First-principles data

Q: What does r2SCAN+rVV10 give for Sc₂OCl (space group P3m1)?
A: The energy of formation is -2.4 eV per atom.

Q: What does r2SCAN meta-GGA give for ZnAg₄Tm (space group R3m)?
A: The energy of formation is -0.2 eV per atom.

Q: What does r2SCAN+U give for MoLi₂O₂F (space group Cmc2₁)?
A: The energy of formation is -2.4 eV per atom.

Task: estimate the r2SCAN meta-GGA result for CuNbSi₂ (space group P4/nmm).
Answer: energy of formation -0.5 eV per atom